Computed values

1. Sn₂Pd₂Mg (Pmmn): r2SCAN meta-GGA crystallographic density Dx 8.01 g/cm³, E_hull (compound itself excluded from the hull) -5 meV per atom, cohesive energy Ec 3.84 eV atom⁻¹, N(EF) 0.29 per eV per atom
2. Zn2GaO2N (Cmc21), temperature: 300, mass of: O, mass: 12.0: Boltzmann equation in r²SCAN, with O's mass set to 12 average lattice thermal conductivity at 300 K (BTE, r2SCAN) with the atomic mass of one element changed 39.30 W m⁻¹ K⁻¹, largest principal value of the r2SCAN BTE lattice thermal conductivity tensor at 300 K with the mass of one element artificially altered 43.66 W m⁻¹ K⁻¹, r2SCAN BTE phonon thermal conductivity κph in the direction of poorest heat conduction at 300 K, with one element assigned a different mass 35.06 W m⁻¹ K⁻¹, κL,max/κL,min at 300 K (r²SCAN, BTE, mass of one element modified) 1.25, isotopically pure average lattice thermal conductivity at 300 K (r2SCAN, BTE, one element's mass changed) 42.20 W m⁻¹ K⁻¹, average phonon linewidth-to-frequency ratio at 300 K from the r2SCAN Boltzmann transport equation with the mass of one element modified 0.74 %
3. GaLaOSe₂ (Pca2₁): r2SCAN meta-GGA formation energy -2.06 eV atom⁻¹
4. NiMgSi₂O₆ (C2/c): r²SCAN+U modulus of rigidity 83 GPa, tensile modulus 206 GPa
5. Cu2ZnSiTe2S2 (C2), (120) surface: r2SCAN meta-GGA surface energy 0.40 J/m²
6. half-Heusler BiNiEr (F-43m): r²SCAN+rVV10 lattice thermal conductivity κa at 300 K from r2SCAN BTE calculations 12.91 W m⁻¹ K⁻¹, BTE-calculated b-direction phonon thermal conductivity κph at 300 K in r2SCAN 12.91 W m⁻¹ K⁻¹, c-axis lattice thermal conductivity at 300 K from the Boltzmann transport equation with r2SCAN 12.91 W m⁻¹ K⁻¹, MFP below which phonons contribute 50% of κ_lat at 300 K (r²SCAN, BTE) 39.2 nm, lattice contribution to the thermal conductivity at 300 K (directional average, single isotope per element, r2SCAN + BTE) 13.04 W m⁻¹ K⁻¹, fractional four-phonon contribution to the inverse lifetime of heat-carrying phonons at 300 K from Boltzmann transport theory at the r2SCAN level 6.2 %
7. Hg₃AgY₄ (I4/mmm): r²SCAN+rVV10 modulus of rigidity 33 GPa, tensile modulus 86 GPa
8. VCuK₂S₄ (Fddd): HSE06 with spin-orbit coupling where it matters, at 300 K m*_DOS,h (HSE06) 4.36 m0, m*_DOS,e (HSE06) 4.58 m0
9. G-phase Co₁₆Zr₆Ge₇: r²SCAN+DMFT at 600 K with a fixed double counting resistivity change with the assumed scattering rate scaled by 0.1 68 %
10. Ag2SnF8 (C2/m): r²SCAN+rVV10 cell volume per atom 13.6 Å3/atom
11. Zr₅HfN₆ (C2/m): Meep, on r²SCAN WGP extinction ratio at 365 nm 0.2 dB, TM transmittance of the wire-grid polarizer at 365 nm 41 %
12. Hf₂LiN₃(001) (Cmcm): r2SCAN meta-GGA surface energy 1.20 J/m²
13. Ce₂La₂O₇ (Fd-3m): r2SCAN meta-GGA formation energy -3.69 eV atom⁻¹
14. Pd14GaSi (P4/mmm): r2SCAN meta-GGA crystallographic density Dx 11.25 g/cm³, E_hull (compound itself excluded from the hull) 54 meV per atom, cohesive energy Ec 4.29 eV atom⁻¹, N(EF) 0.85 per eV per atom
15. VNiLiO₄(211) (P4₁22): r²SCAN+U surface energy 1.15 J/m²
16. Ti3GeO8 (I-42m): r2SCAN meta-GGA highest Γ-point phonon frequency without LO–TO splitting 808 cm⁻¹, dominant Raman peak position (120–400 cm⁻¹ window) 377 cm⁻¹, Raman scattering efficiency of the strongest peak in the 120–400 cm⁻¹ range 677.5 10⁻⁹ per cm and steradian, integrated intensity of the strongest Raman peak between 120 and 400 cm⁻¹ relative to the whole spectrum 29 %, total Raman scattering efficiency in the 120–400 cm⁻¹ range (excluding LO modes) 1452.7 10⁻⁹ per cm and steradian